DFT results

Formula  Case  Method  Remark  Result
an antiparallel bilayer of PtS2 in AbC AcB stacking  sites lettered from the bottom, anions in capitals, doped by two symmetric gates, carriers at 300 K, atoms held fixed, steps are vacuum above minus below, each extrapolated to the plane midway between the outermost atoms  rev-vdW-DF2 with spin-orbit coupling  the same calculation in r2SCAN+rVV10 missed its lab check  electrostatic potential difference across the stack at a hole concentration of 3×10¹³ cm⁻² 94.0 mV; electrostatic potential difference across the stack at a hole concentration of 1×10¹³ cm⁻² 102.9 mV; electrostatic potential difference across the stack at a hole concentration of 0.3×10¹³ cm⁻² 106.3 mV; potential step at zero carrier density 107.9 mV; electrostatic potential step Δφ at a 2D electron density of 0.3×10¹³ cm⁻² 103.8 mV; electrostatic potential step Δφ at a 2D electron density of 1×10¹³ cm⁻² 95.1 mV
GaMe3 adsorbed on bare α-Al2O3(0001)  coverage 0.73 per nm², reacted: split into GaCH3 (on O) and 2 × CH3 (on Al), 2 Ga-C bonds opened  r2SCAN+rVV10  not checked against measurements; other products may be lower  energy change on reactive adsorption of the gas-phase molecule (negative if exothermic) -3.02 eV
bare TiN(100)  ordered monolayer of the phosphonic acid C8H19O3P (R-PO(OH)2 → RPO3H* + ½ H2, R = octyl)  optB88-vdW on rev-vdW-DF2 geometries  this kind of calculation missed its lab check  coverage Γ of lowest E per molecule (tested at 3.2, 3.74 and 4.48) 4.48 molecules/nm²
Si dangling bond (backed by three O) with added CH3 near the interface of SiO2 on Si(001)  3.1 Å from interface 1 on the amorphous SiO2 side  r2SCAN  one site in one model; the site was built around H, so may be tight; a lower structure may be missing; not checked against measurements  energy released on binding a free CH3 radical (positive if bound), charge 0 throughout 4.17 eV; binding energy (positive if bound) relative to a free CH3 radical (Fermi level at the VBM of Si) 4.17 eV; binding energy (positive if bound) relative to a free CH3 radical (Fermi level at mid-gap of Si) 4.17 eV; binding energy (positive if bound) relative to a free CH3 radical (Fermi level at the CBM of Si) 4.17 eV